Computed values

* cubic I3KSn, under 6 GPa: DFT (r2SCAN) volume 38.6 Å³/atom
* Al2CGeMg (P3m1), -1.2% axial strain in the [0001] direction: DFT (LDA) volume 14.9 Å³/atom
* GeNi3PdSi (Pmma), under 3 GPa: DFT-PBE volume 12.4 Å³/atom
* Na4MnN2S (P4/mmm), at 4.5 GPa: SevenNet-l3i5 (machine-learned potential) volume 14.4 Å³/atom